Computed values

[DFT-HSE06] beta-Ga2O3 (space group C2/m), Ca on Ga's site next to In on Ga's site, charge 0, spin 1/2, on the Ga site with 6 O at a mean 2.00 Å and the Ga site with 6 O at a mean 2.00 Å, about C1 symmetry: summed spin population Σρ(Ca) = 0.00 electrons, summed spin population Σρ(Ga) = -0.01 electrons, summed spin population Σρ(In) = 0.00 electrons, summed spin population Σρ(O) = 1.02 electrons